First-principles data

Compound & Space group & System & Method & Remark & Result \\
\hline
Ru(CH3CH)Cp(CO)2 adsorbed on Ru(0001) & - & - & RPBE//rev-vdW-DF2 & the same calculation in rev-vdW-DF2 missed its lab check; some starts fell apart, so it may be short-lived & energy of formation from Ru(s), CH$_4$(g), H$_2$O(g) and H$_2$(g) 11.87 eV \\
α-quartz SiO2 & P3221 & P on Si's site next to interstitial O, in its lowest form at each charge & DD-r2SCAN & not checked against measurements & defect relaxation volume for q = 0 5.4 Å³ \\